First-principles data

We ran r²SCAN+rVV10 on Hf(OEt)4 adsorbed on dried amorphous SiO2, with strained, exposed Si and 1.4 free OH per nm² (0.34 intact molecules per nm²) (remark: this method missed its lab check; one small patch, and a learned potential made the glass; counts from the monomer, though the vapour can be largely dimers; the surface is metastable, as it has a lower form; at best metastable, as a reacted form is lower in r2SCAN+rVV10) and found that its E$_{ad}$ (negative values indicate attraction to the surface) is -3.39 eV.

When Cl$_2$ on 1 ML OH-capped 4H-SiC(0001) (one OH atop each top Si) (1.02 intact molecules per nm²) is calculated with ωB97M-V//r²SCAN+rVV10 (remark: not checked against measurements; an idealized termination), the E$_{ad}$ (negative values indicate attraction to the surface) is -0.23 eV.

When Zr(MeCp)2Me(OMe) adsorbed on hydroxylated α-Al2O3(0001), with 15.3 bridging OH per nm² (0.73 intact molecules per nm²) is calculated with RPBE-D3//r²SCAN+rVV10 (remark: not checked against measurements), the E$_{ad}$ (negative values indicate attraction to the surface) is -1.07 eV.

When SiCl$_2$ adsorbed on Rh(111) with an Si precoverage of 15.9 nm⁻² (slab cell with a surface area of 1.01 nm²) is calculated with r²SCAN+rVV10//rev-vdW-DF2 (remark: the same calculation in rev-vdW-DF2 missed its lab check on clean surfaces; the slab's lower magnetic state isn't used), the adsorption energy, with more negative values meaning stronger binding is -2.24 eV and the adsorption energy difference from the bare surface (positive if weaker) is 1.77 eV.

We ran rev-vdW-DF2 on Mo(C6H6)2 adsorbed on bare TiN(100) (coverage 0.86 per nm², intact) (remark: the same calculation in r2SCAN+rVV10 missed its lab check) and found that its E$_{ad}$ (negative values indicate attraction to the surface) is -0.72 eV.

When SiMe3Cl adsorbed on Ge(100)-(2×1), with one H on each dimer atom (0.78 intact molecules per nm²) is calculated with r²SCAN+rVV10 (remark: not checked against measurements), the E$_{ad}$ (negative values indicate attraction to the surface) is -0.33 eV.

When CH$_4$ on fluorinated wurtzite ZnO(10-10) with 11.9 F/nm² (0.75 intact molecules per nm²) is calculated with ωB97M-V//r²SCAN+rVV10 (remark: not checked against measurements; the surface is metastable, as it has a lower form), the E$_{ad}$ (negative values indicate attraction to the surface) is -0.20 eV.

We ran rev-vdW-DF2//r²SCAN+rVV10 on TaCl$_5$ adsorbed on the clean anatase TiO$_2$(101) surface (0.86 intact molecules per nm²) (remark: not checked against measurements) and found that its E$_{ad}$ (negative values indicate attraction to the surface) is -1.73 eV.

We ran RPA@PBEsol//r²SCAN+rVV10 on the TiCl$_4$ adsorption complex on clean Pt(111) (0.94 intact molecules per nm²) (remark: not checked against measurements) and found that its E$_{ad}$ (negative values indicate attraction to the surface) is -1.67 eV.

We ran optB88-vdW//rev-vdW-DF2 on H$_2$O(ads) on Si-terminated t-MoSi$_2$(112) (O precoverage = 7.3 nm⁻²) (slab cell with a surface area of 1.24 nm²) (remark: the same calculation in rev-vdW-DF2 missed its lab check on clean surfaces; the surface itself rearranges; the layer rearranges into a lower form than its reference; the layer has a lower arrangement that the search missed; may include a further rebuilding of the surface) and found that its adsorption energy, with more negative values meaning stronger binding is -0.76 eV and its adsorption energy difference from the bare surface (positive if weaker) is -0.34 eV.

We ran RPBE-D3//r²SCAN+rVV10 on AlMe3 adsorbed on Si(100)-(2×1), with one OH and one H on each dimer, and every OH on the same side of the row (0.85 intact molecules per nm²) (remark: not checked against measurements; counts from the monomer, though the vapour can be largely dimers; at best metastable, as a reacted form is lower in r2SCAN+rVV10) and found that its E$_{ad}$ (negative values indicate attraction to the surface) is -1.03 eV.

When HfCl$_4$ on AlN(10-10) with every surface Al bonded to one F and every surface N bonded to one H (1.08 intact molecules per nm²) is calculated with RPBE-D3//r²SCAN+rVV10 (remark: not checked against measurements), the E$_{ad}$ (negative values indicate attraction to the surface) is -0.95 eV.

When ZrCl$_4$ on GaN(0001) where each top Ga atom carries either NH$_2$ (three in four) or NH$_3$ (one in four) (0.95 intact molecules per nm²) is calculated with r²SCAN+rVV10 (remark: not checked against measurements; the slab has an unscreened polarization field), the E$_{ad}$ (negative values indicate attraction to the surface) is -1.69 eV.

When ZrCl$_4$ adsorbed on a-Si$_2$N$_2$O (1.7 NH$_2$ nm⁻², 3.4 OH nm⁻², 3.4 NH nm⁻²) (0.85 intact molecules per nm²) is calculated with RPBE-D3//r²SCAN+rVV10 (remark: not checked against measurements; one small patch, and a learned potential made the glass; the surface is metastable, as it has a lower form), the E$_{ad}$ (negative values indicate attraction to the surface) is -1.46 eV.

When EtNH2 adsorbed on amorphous HfO2 with 6.7 OH per nm² (0.84 intact molecules per nm²) is calculated with ωB97M-V//r²SCAN+rVV10 (remark: not checked against measurements; one small patch, and a learned potential made the glass), the E$_{ad}$ (negative values indicate attraction to the surface) is -1.40 eV.

We ran RPBE//rev-vdW-DF2 on ring fragment cyclo[CH(SiH$_3$)CHCHCHCH] adsorbed on the Si-terminated TaSi$_2$(10-12) facet (remark: the same calculation in rev-vdW-DF2 missed its lab check; an adsorbed state has a lower form, perhaps behind a barrier; some starts fell apart, so it may be short-lived) and found that its adsorption energy, with more negative values meaning stronger binding is 0.08 eV and its formation energy relative to SiH$_4$(g), CH$_4$(g) and H$_2$(g) is 6.75 eV.

We ran optB88-vdW//rev-vdW-DF2 on PH$_3$* on Si-terminated PtSi(011) (setting with b < a < c) (remark: the same calculation in rev-vdW-DF2 missed its lab check) and found that its adsorption energy, with more negative values meaning stronger binding is -0.75 eV.

When CH$_3$CCH adsorbed at the Al-terminated γ-TiAl(110) surface is calculated with optB88-vdW//rev-vdW-DF2 (remark: the same calculation in rev-vdW-DF2 missed its lab check), the adsorption energy, with more negative values meaning stronger binding is -2.43 eV and the formation energy ΔE$_f$ with respect to gaseous CH$_4$ and H$_2$ is 2.34 eV.

When HF adsorbed on a free monolayer of MoS2 (coverage 0.72 per nm², intact) is calculated with r²SCAN+rVV10 (remark: not checked against measurements), the E$_{ad}$ (negative values indicate attraction to the surface) is -0.16 eV.

We ran rev-vdW-DF2//r²SCAN+rVV10 on aniline adsorbed on fluorinated monoclinic ZrO2(-111), with 18.0 F per nm² (coverage 0.75 per nm², intact) (remark: not checked against measurements; the surface is metastable, as it has a lower form; a bond of the surface opens) and found that its E$_{ad}$ (negative values indicate attraction to the surface) is -1.19 eV.

We ran rev-vdW-DF2//r²SCAN+rVV10 on AlCl3 adsorbed on bare rutile SnO2(110) (coverage 0.78 per nm², intact) (remark: not checked against measurements; partly dissociated, with a bond stretched by over 18%; depends on the slab's thickness; counts from the monomer, though the vapour can be largely dimers) and found that its E$_{ad}$ (negative values indicate attraction to the surface) is -2.95 eV.

We ran r²SCAN+rVV10 on BCl$_3$ on pristine cubic (bixbyite) In$_2$O$_3$(111) (0.56 intact molecules per nm²) (remark: not checked against measurements; at best metastable, as a reacted form is lower in r2SCAN+rVV10) and found that its E$_{ad}$ (negative values indicate attraction to the surface) is -2.58 eV.

We ran RPBE on the C$_2$H$_4$ adsorption complex on clean Ru(0001) (0.99 intact molecules per nm²) (remark: the same calculation in r2SCAN+rVV10 missed its lab check) and found that its E$_{ad}$ (negative values indicate attraction to the surface) is -0.60 eV.

When MoF$_5$ adsorbed on Mo(110) with an B precoverage of 23.2 nm⁻² (slab cell with a surface area of 1.12 nm²) is calculated with r²SCAN+rVV10//rev-vdW-DF2 (remark: the same calculation in rev-vdW-DF2 missed its lab check on clean surfaces; a ligand has nearly left the adsorbed molecule), the adsorption energy, with more negative values meaning stronger binding is -2.23 eV.

We ran optB88-vdW//rev-vdW-DF2 on AlI adsorbed on Al/Sc-terminated Al3Sc(111) (remark: the same calculation in rev-vdW-DF2 missed its lab check) and found that its adsorption energy, with more negative values meaning stronger binding is -2.07 eV and its formation energy referenced to solid Al and gas-phase HI and H$_2$ is -1.75 eV.

When AlH2(N(CH3)2) adsorbed on Al-terminated Al3Ta(110) is calculated with optB88-vdW//rev-vdW-DF2 (remark: the same calculation in rev-vdW-DF2 missed its lab check), the adsorption energy, with more negative values meaning stronger binding is -2.43 eV and the formation energy taking Al(s), CH$_4$(g), NH$_3$(g) and H$_2$(g) as the reference states is -0.28 eV.

We ran HSE06-D3//r²SCAN+rVV10 on butanal adsorbed on Si0.5Ge0.5(100)-(2×1), with one H on each dimer atom (0.82 intact molecules per nm²) (remark: not checked against measurements; one random arrangement of the alloy; at best metastable, as a reacted form is lower in r2SCAN+rVV10) and found that its E$_{ad}$ (negative values indicate attraction to the surface) is -0.41 eV.

When Hf(NEtMe)4 adsorbed on amorphous Si3N4 with 4.3 NH2 and 4.3 NH per nm² (coverage 0.43 per nm², intact) is calculated with RPBE-D3//r²SCAN+rVV10 (remark: not checked against measurements; partly dissociated, with a bond stretched by over 18%; one small patch, and a learned potential made the glass; the surface is metastable, as it has a lower form; a bond of the surface opens), the E$_{ad}$ (negative values indicate attraction to the surface) is -1.43 eV.

When ClF$_3$ precursor or reactant on an unpassivated β-Ga$_2$O$_3$(010) surface (0.73 intact molecules per nm²) is calculated with HSE06-D3//r²SCAN+rVV10 (remark: not checked against measurements; the surface is metastable, as it has a lower form; at best metastable, as a reacted form is lower in r2SCAN+rVV10), the E$_{ad}$ (negative values indicate attraction to the surface) is -0.88 eV.

We ran RPBE-D3//r²SCAN+rVV10 on SiCl$_4$/hexagonal La$_2$O$_3$(0001) (clean) (0.83 intact molecules per nm²) (remark: not checked against measurements; at best metastable, as a reacted form is lower in r2SCAN+rVV10) and found that its E$_{ad}$ (negative values indicate attraction to the surface) is -1.15 eV.

When RuCp2 adsorbed on bare CoSi2(111), ending in a Si-Co-Si trilayer (0.91 intact molecules per nm²) is calculated with r²SCAN+rVV10 (remark: not checked against measurements), the E$_{ad}$ (negative values indicate attraction to the surface) is -0.64 eV.